Calculated properties

rVV10 gives C4H9PO4S (Pc, #7) (+2% axial strain in the [001] direction) a calculated smallest direct gap of 3.797 eV.
MACE-MPA-0 (machine-learned potential) gives CrCo3 (Pmmn, #59) a volume of 10.7 Å³ per atom.